crystal & system & theory & remark & ΔIP vs. bare film (bulk VBM reference, mean of both surfaces) [eV] \\
\hline
unsupported 5-cation-layer (111) slab cleaved from ferroelectric o-ZrO2 (Pca21) & ε_biaxial = +3%, 1 OH⁻(ads) on P+ and 1 H⁺(ads) on P− per cell of area 49 Å², polar axis ∥ [001] & one-shot HSE06 on r2SCAN+rVV10 orbitals and geometries & not checked against measurements; sensitive to the arrangement of H & -0.37 \\